First-principles data

[r2SCAN on HSE06 geometries] 4H-SiC, Si_C-Ti_Si complex, 4H host, -1 charge state, spin-1/2 center at quasi-cubic C and Si sites, symmetry close to Cs (remark: a mean over unlike nuclei or directions): total spin population on the C atoms = 0.18 electrons, total spin population on the Si atoms = 0.26 electrons, total spin population on the Ti atoms = 0.56 electrons